First-principles data

We ran r2SCAN+rVV10 on a Br atom (bonded to Hf of the surface; accepting an H bond from O) of reacted SiBr4 (split into Br3Si (on O) and Br (on Hf)) on amorphous HfO2 with 6.7 OH per nm² (coverage 0.84 per nm²) (remark: one small patch, and a learned potential made the glass; other products may be lower) and found that its Br(adsorbate)-Hf(surface) bond distance is 2.68 Å, its H···A contact length of the accepted hydrogen bond (D = O) is 2.70 Å and its height relative to the topmost heavy atom of the surface before adsorption is -0.6 Å.